At the r2SCAN level, In2Ga3As2Sb3 in R3m shows a lowest zone-centre optic mode frequency (negative when imaginary) of 30.58 1/cm. According to BEEF-vdW, ScPd2Cu in P4/mmm has an average volume per atom of 15.7 Å³ per atom. According to HSE06, SrPtAl3 in I4mm (remark: without LO-TO splitting) has a top zone-centre optical mode of 310 1/cm. According to PET-MAD-S 1.6 (machine-learned potential), La2Rh in R-3m has an arithmetic mean of the Voigt and Reuss shear moduli of 14.93 GPa, a VRH Young's modulus of 39.58 GPa, an elastic stiffness coefficient c11 of 66.77 GPa, an elastic stiffness coefficient c12 of 44.15 GPa, an elastic stiffness coefficient c13 of 23.28 GPa and an elastic stiffness coefficient c33 of 43.82 GPa. At the HISS+SOC level, cadmium orthogermanate (Cd2GeO4) in C2/m shows a calculated band gap Eg of 2.99 eV. As measured, Cd2GeO4 (amorphous) has an optical gap of 3.4 eV. According to r2SCAN+D3(BJ), AlSiS3 in P-31m has an average volume per atom of 19.4 Å³ per atom. According to r2SCAN, Ba3TiSn2O9 in P-3m1 has an average ε∞ of 4.676, a mean long-wavelength refractive index of 2.163 and a ne − no of -0.009. At the vdW-DF2 level, Ti2Pt2Cu2InAl in P-4m2 shows a N(E) within ~0.2 eV of EF of 0.529 states/eV per atom. At the vdW-DF2 level, SnSc4Te7 in P-3m1 (remark: without LO-TO splitting) shows a top zone-centre optical mode of 218 1/cm. According to PBEsol, TiO3 in R-3c (on the lattice of IrO3) has a magnetization M of 0.50 μB per atom. According to PET-MAD-S 1.6 (machine-learned potential), In5P3AsSb in R3m has a bulk modulus of 58 GPa. According to r2SCAN, In2Ge2Te7 in Fd-3m has an E_form of 0.15 eV per atom. At the OFR2 level, half-Heusler ScRhTe shows an E_form of -1.13 eV per atom. At the r2SCAN level, stannite Ag2ZnSiSe4 in I-42m shows a highest zone-center phonon frequency of the computed cell of 409.7 1/cm. At the LDA level, Al2WO6 in P-31m shows a calculated Eg^dir of 2.817 eV. According to r2SCAN, Mo2RuAl in Immm has a N(E) within ~0.2 eV of EF of 0.445 states/eV per atom, a Fermi-surface average of vF of 5.124 10⁵ m/s, a Drude plasma energy ħω_p averaged over directions of 5.774 eV and an orientationally averaged ρλ figure of merit of 10.21 10⁻¹⁶ Ω m². At the MACE-MPA-0 (machine-learned potential) level, MnPd5 in P4/mmm (remark: not the ground state) shows a lowest zone-centre optic mode frequency (negative when imaginary) of 74.12 1/cm. At the PBEsol level, anhydrous cadmium sulfate (CdSO4) in Cmcm shows a lowest zone-centre optic mode frequency (negative when imaginary) of 41.10 1/cm. At the r2SCAN level, LaAlS2 in Pm shows an average volume per atom of 22.4 Å³ per atom. According to PET-OMat-S (machine-learned potential), BaAg2SiSe2Te2 in C2 has an average volume per atom of 30.3 Å³ per atom. According to PBEsol, LuSbO4 in P2/c (remark: doubtful) has a harmonic mean of the directional hole effective masses of 2.681 mₑ. At the r2SCAN level, CsZnTlF4 in I4mm (uniaxial strain ε = +2% along [001]) shows a lowest zone-centre optic mode frequency (negative when imaginary) of 35.17 1/cm, an average ε∞ of 2.753, a mean long-wavelength refractive index of 1.659 and a ne − no of -0.045. At the PET-MAD-S 1.6 (machine-learned potential) level, Mg3CdSe2Te2 in R3m shows an average volume per atom of 30.4 Å³ per atom. According to r2SCAN, Rb2NaTcO4 in I-4 has an average volume per atom of 18.3 Å³ per atom. At the HSE06 level, ordered In0.5Al0.5N in R-3m (biaxially strained by +3.6% in the (0001) plane, cell otherwise fixed) shows a calculated band gap Eg of 2.35 eV. Experimentally, In0.5Al0.5N (alloy, wurtzite, P63mc) has an optical gap of 2.56 eV (film, sputtered on sapphire, degenerate n-type 10^20-10^21 cm-3, Burstein-Moss shifted). According to r2SCAN, delafossite YCuO2 in R-3m has a lattice thermal conductivity (κxx + κyy + κzz)/3 at room temperature of 21.46 W/m·K, a κ_lat ⊥ c at room temperature of 19.89 W/m·K, a lattice thermal conductivity κL along c at room temperature of 24.60 W/m·K and a mean κ_lat of the monoisotopic crystal at room temperature of 21.84 W/m·K. According to PET-OMat-S (machine-learned potential), SrRhNiGa2 in I-4m2 has an arithmetic mean of the Voigt and Reuss shear moduli of 32.64 GPa, a VRH Young's modulus of 84.64 GPa, an elastic stiffness coefficient c11 of 110.7 GPa, an elastic stiffness coefficient c12 of 49.44 GPa, an elastic stiffness coefficient c13 of 56.11 GPa and an elastic stiffness coefficient c33 of 83.31 GPa. At the AM05 level, Mg2ZnCdPt2O8 in Imm2 shows a harmonic mean of the directional hole effective masses of 1.797 mₑ. At the mBEEF level, W2MoGeC4 in P3m1 (biaxially strained by +1% in the (11-20) plane, cell otherwise fixed) shows a N(E) within ~0.2 eV of EF of 0.505 states/eV per atom. According to LAK, infinite-layer SrCuO2 in P4/mmm (-0.8% biaxial strain parallel to (001)) has a N(E) within ~0.2 eV of EF of 0.170 states/eV per atom and a Fermi-surface average of vF of 7.006 10⁵ m/s. At the HSE06 level, ordered CdS0.6Te0.4 in I-4m2 shows a calculated Eg^dir of 1.325 eV. At the MS2 level, NaAlS2 in C2/c shows an average electron effective mass of 0.32 mₑ.